{"compound": "Mo diffusion along the (112̄4)[11̄00] symmetric tilt grain boundary in hcp Ru", "method": "r2SCAN", "remark": "this method missed its lab check", "migration barrier of the pair of substitutional Mo and a vacancy on Ru sites (along [1-100]) [eV]": 1.96, "migration barrier of the pair of substitutional Mo and a vacancy on Ru sites (along [22-4-3]) [eV]": 1.86, "migration barrier of the Mo interstitial or interstitialcy (along [1-100]) [eV]": 2.03, "migration barrier of the Mo interstitial or interstitialcy (along [22-4-3]) [eV]": 1.64}